{"formula": "trigonal dititanium carbide (Ti2C)", "sg": "P-3m1, No. 164", "xc": "r2SCAN", "E_f [eV/atom]": -0.75}
{"formula": "monoclinic Cd2Mg4S2Te3Se", "sg": "Cm, No. 8", "xc": "r2SCAN", "E_f [eV/atom]": -1.07}
{"formula": "tetragonal Mn2AlIn", "sg": "P4/mmm, No. 123", "xc": "rVV10", "E_f [eV/atom]": 0.09}
{"formula": "orthorhombic indium monosulfide (InS)", "sg": "Pnnm, No. 58", "observed": "formation enthalpy = -140.6 kJ/mol (298 K)", "xc": "r2SCAN+D4", "E_f [eV/atom]": -0.75}
{"formula": "orthorhombic TaNbPd2", "sg": "Pmma, No. 51", "case": "1 + 1 superlattice", "xc": "HSE06", "E_f [eV/atom]": -0.45}
{"formula": "monoclinic IrCo4", "sg": "C2/m, No. 12", "xc": "PET-OMat-S (machine-learned potential)", "E_f [eV/atom]": 0.04}
{"formula": "monoclinic Lu2NiIrAl4", "sg": "C2/m, No. 12", "case": "2 + 2 superlattice", "xc": "r2SCAN", "E_f [eV/atom]": -0.81}
{"formula": "orthorhombic TaTiRu2", "sg": "Pmma, No. 51", "case": "1 + 1 superlattice", "xc": "PET-MAD-S 1.6 (machine-learned potential)", "E_f [eV/atom]": -0.28}
{"formula": "cubic WCo4Cu", "sg": "F-43m, No. 216", "xc": "r2SCAN", "remark": "doubtful: a missing or small moment may come from starting with too little spin, or none", "E_f [eV/atom]": 0.29}
{"formula": "orthorhombic HfRhPdAg", "sg": "Pmmm, No. 47", "xc": "r2SCAN", "E_f [eV/atom]": -0.63}
{"formula": "hexagonal LaCuSi", "sg": "P6_3/mmc, No. 194", "xc": "r2SCAN", "E_f [eV/atom]": -0.67}
{"formula": "cubic MgTiIrZn", "sg": "F-43m, No. 216", "xc": "r2SCAN", "E_f [eV/atom]": -0.53}